Calculated properties

Within LDA, ordered Cd0.5Zn0.5ClBr (Cm) (ε_biax = +1% in the (100) plane) (remark: doubtful) is found to have a hole mass (harmonic mean over directions) of 1.108 m_e.

Within PBE, alpha-BiB3O6 (C2) (+2.25% biaxial strain in the (100) plane) is found to have an energy relative to the unstrained cell of 2.129 meV/atom and a mean in-plane stress, positive in tension of 1.204 GPa.